Simulation summary

Crystal & Symmetry & System & Method & Remark & Result \\
\hline
monoclinic ZrO2 & P21/c & Y on Zr's site next to Y on Zr's site, charge -1, spin 1/2, about C1 symmetry, nucleus: O with 3 Zr at 2.06 to 2.17 Å, 2.69 Å from the atom with the most spin & r2SCAN on HSE06 geometries & this charge is never the stable one & ¹⁷O quadrupolar coupling constant C$_Q$ -1.83 MHz; Voronoi spin population of the atom 0.098 electrons \\
baddeleyite-type hafnium oxide & - & Mg substitutional on Hf neighboring interstitial Li, charge 0, spin 1/2, about C1 symmetry, nucleus: O with 1 Li at 1.97 Å and 3 Hf at 2.08 to 2.25 Å, 2.63 Å from the atom with the most spin & DD-PBE0 on HSE06 geometries & this charge is never the stable one; the sign means little, as η is near 1 & ¹⁷O quadrupolar coupling constant C$_Q$ 1.87 MHz \\
α-alumina & - & C substitutional on O neighboring a Mg substitutional on Al, charge -1, spin 1, about C1 symmetry, nucleus: O with 3 Al at 1.81 to 1.99 Å and 1 Mg at 2.08 Å, 2.65 Å from the atom with the most spin & r2SCAN on HSE06 geometries & - & ¹⁷O quadrupolar coupling constant C$_Q$ 2.48 MHz; Voronoi spin population of the atom 0.059 electrons \\
alpha-quartz silica & P3$_2$21 & Ge substitutional on Si neighboring interstitial Cu, charge 0, spin 1/2, about C1 symmetry, nucleus: O with 2 Si at 1.65 to 1.66 Å and 1 Cu at 1.98 Å, 1.98 Å from the atom with the most spin & DD-PBE0 on HSE06 geometries & this charge is never the stable one; the sign means little, as η is near 1 & ¹⁷O quadrupolar coupling constant C$_Q$ 4.79 MHz \\